Calculated properties

α-cristobalite SiO2(101) with 4.9 single silanols per nm², N atom (in C9H16HfN2; bonded to 2 C and Hf) of the adsorbed product of the step O-Hf(C5H5)(NMe2)2* + H → O-Hf(C5H5)(NMe2)(NMeCH2)* + H2 (earlier: HfCp(NMe2)3 binds at O-H and loses NMe2 as HNMe2), coverage 0.61 per nm²
functional: r²SCAN ΔSCF on r²SCAN+rVV10 geometries
remark: not checked against measurements; the product may have lower forms
N 1s core-level shift (CLS) vs. N bonded to 2 C and Hf in gas-phase CpHf(NMe2)3, averaged over 3 such atoms: 1.09 eV
initial-state N 1s chemical shift relative to N bonded to 2 C and Hf in gaseous HfCp(NMe2)3, averaged over 3 such sites: 1.77 eV
screening contribution to the N 1s binding-energy shift relative to N bonded to 2 C and Hf in cyclopentadienyltris(dimethylamido)hafnium vapour, averaged over 3 such atoms: -0.68 eV